Calculated properties

According to r²SCAN+U, DyNi(SO4)(OH)3 (space group Pnma) (at 300 K) has a single-grain lattice thermal conductivity κ$_l$ (c axis, 100 nm grain) of 0.93 W/(m·K).
At the DFT (r2SCAN) level, Hf7P4 (space group C2/m) shows an A^U of 0.82.
At the DFT (r2SCAN) level, tetragonal Ca$_2$LaSc (space group P4mm) shows an avg. Bader charge (Sc) of -1.24 e.
According to r²SCAN+rVV10, rhombohedral PuHIBr (space group R3m) has a Pu 6d electron count per atom (filled states) of 2.1, a Pu 5f electron count per atom (filled states) of 5.3, a centre of gravity of the occupied Pu 5f states with respect to the top of the valence band of -0.84 eV, a H 1s electron count per atom (filled states) of 1.1, a centre of gravity of the occupied H 1s states with respect to the top of the valence band of -3.41 eV and an I 5p electron count per atom (filled states) of 5.1.
According to r²SCAN+rVV10, CsK3U2Te6 (space group C2/m) has a principal component of the electric field gradient at the cesium site of -8.24 ×10²¹ V/m², an asymmetry parameter η of the Cs EFG tensor of 0.50, a magnitude of e²qQ/h at the Cs site of 0.683 MHz and a highest pure quadrupole resonance frequency of cesium of 0.143 MHz.
At the r²SCAN+SOC level, p-type carriers in 2H-LiNbS$_2$ (remark: The undoped crystal's own electrons and holes change the coefficient by 10 μV/K or more up to 10¹⁸ per cm³ at 900 K, and the second set's often at heavier doping and lower temperature too. Those values hang on the gap, and on giving electrons and holes the same relaxation time. r2SCAN usually makes a gap too narrow. HSE06 gives these bands a gap of 1.14 eV) shows a maximum S²σ/τ at 900 K for abs(S) ≥ 100 μV/K of 25 ×10¹⁰ W/(m K² s).
At the DFT (r2SCAN) level, Nb2VCo9 (space group P4/mmm) shows a magnon stiffness of 562 meV Å² and an exchange stiffness parameter of 8.8 pJ/m.
At the hybrid DFT (HSE06) level, triclinic Ag$_2$CdF$_6$ (space group P$\bar{1}$) shows a calculated E$_g$^dir of 2.94 eV.
According to DFT (r2SCAN), BaCuO2 (space group P63/mmc) has a μ_0M_s of 0.13 T.
At the r²SCAN+rVV10 with HSE06 band edges level, the Bi$_2$Te$_2$S/MoSe$_2$ vdW heterojunction (remark: this method failed a lab check: barrier for holes) shows a barrier height for holes going from MoSe$_2$ to Bi$_2$Te$_2$S of -0.037 eV.
According to r²SCAN+SOC, FeNiIr2 (space group C2/m) has a magnetic anisotropy constant K of 4.95 MJ/m³ and a magnetocrystalline anisotropy (MCA) of 0.80 meV per magnetic atom.
At the DFT (r2SCAN) level, PtSn$_4$ on top of CdS(0001) shows an interface energy per unit area of 0.60 J/m2.
At the DFT (r2SCAN) level, orthorhombic CuAuGa$_2$ (space group Imm2) shows a magnitude of e²qQ/h at the Au site of 123 MHz and a highest pure quadrupole resonance frequency of gold of 64.8 MHz.
At the DFT (r2SCAN) level, hexagonal HoAuGe (space group P6$_3$mc) shows a principal component of the electric field gradient at the gold site of 15.9 ×10²¹ V/m², an asymmetry parameter η of the Au EFG tensor of 0.00, a magnitude of e²qQ/h at the Au site of 210 MHz and a highest pure quadrupole resonance frequency of gold of 105 MHz.
According to DFT (r2SCAN), tetragonal SrPt$_2$CuGa (space group I$\bar{4}$m2) has a principal component of the electric field gradient at the platinum site of -14.7 ×10²¹ V/m² and an asymmetry parameter η of the Pt EFG tensor of 0.18.
According to r²SCAN+SOC, BaTiIrO6 (space group P312, #149) has a magnetic anisotropy constant K of 4.63 MJ/m³ and a magnetocrystalline anisotropy (MCA) of 3.9 meV per magnetic atom.